DFT results

1. Sc2MnIr2Sn (space group P-3m1): PBEsol compression modulus 138 GPa
2. LaScSe3 (space group Pnma): PET-OMat-S+D3(BJ) (machine-learned potential) compression modulus 64 GPa
3. Pt5AlGa (space group P4/mmm): PET-OMat-S (machine-learned potential) compression modulus 180 GPa
4. Cs2PdH6 (space group Fm-3m): LDA compression modulus 16 GPa
5. Rh2AgGe (space group P4/mmm): PET-OMat-S (machine-learned potential) compression modulus 172 GPa
6. HfAuCuZn (space group F-43m): HSE06 compression modulus 139 GPa
7. Rb4AuICl2 (space group P2/m): PBEsol compression modulus 13 GPa
8. Y2OH4 (space group R-3m): PBEsol compression modulus 111 GPa